First-principles data

- interstitial Mg solute atom in hydrogen-containing amorphous silicon nitride (SiN:H, 20% H), charge +2, Fermi level at mid-gap, mean over cells' lowest sites: DFT-r2SCAN (remark: not checked against measurements; the glass is a bond-switching model; the guest binds to a flaw of the glass in some cells) solution energy (against bulk Mg) 0.30 eV, solution energy (against a free Mg atom) -1.41 eV